1. Rh [Fm-3m], solute Mo on the (111) surface, unreconstructed, with the B step (close-packed, with a triangular microfacet), on the vicinal (332) surface with terraces 12.3 Å wide, one Mo per 8.0 Å of step, with Mo in place of a top-layer Rh atom in the terrace's middle: DFT-PBEsol height relative to the unrelaxed terrace -0.10 angstrom, shortest Mo-Rh interatomic distance 2.56 angstrom